DFT results

[HISS] HfNi4Al3 (P4/mmm): density of states within about 0.2 eV of the Fermi level = 0.306 states/eV per atom
[LDA+SOC] W2C (Pnnm): density of states within about 0.2 eV of the Fermi level = 0.496 states/eV per atom